DFT results

ordered Cd₀.₅Zn₀.₅Te₀.₂₅Se₀.₇₅ (space group C2) by derived from G0W0 from HSE06 -> Eg(G0W0) − Eg(HSE06) 0.47 eV